Simulation summary

compound & system & theory & remark & trap depth Ec − Et (+/-) [eV] \\
\hline
substitutional Cl at the O site in low-density amorphous InGaZnO4 (ρ = 4.75 g/cm³) & O site, original bond lengths 2.06 Å (Zn), 2.07 Å (In), 2.09 Å (In) & DD-PBE0 & a learned potential made the glass; not checked against measurements; one site in one model; the ion has left its site, so it's more like an interstitial near a neutral vacancy & 0.60 \\